Simulation summary

Formula; Method; Remark; Base-10 logarithm of the desorption rate constant in s⁻¹ at 200 °C; Base-10 logarithm of the desorption rate constant in s⁻¹ at 300 °C; Base-10 logarithm of the desorption rate constant in s⁻¹ at 400 °C
surface-bound Al(CH3CH(CH2)CH3)Cl2 on Al3Ti (110), Al-terminated; detailed balance with unit sticking on RPBE//rev-vdW-DF2; the same calculation in rev-vdW-DF2 missed its lab check on binding energies; 10.4; 11.7; 12.6
HN(CH3)2* on Mo(111); detailed balance with unit sticking on rev-vdW-DF2; this method missed its lab check on binding energies; 3.2; 5.4; 6.9